Computed values

According to DFT-PBEsol, TiMo3B4 (titanium molybdenum boride) [Pmm2] has a bulk modulus of 303 GPa. According to PET-OMat-S (machine-learned potential), MgHg3Te4 [P3m1] has a volume of 36.3 Å³/atom.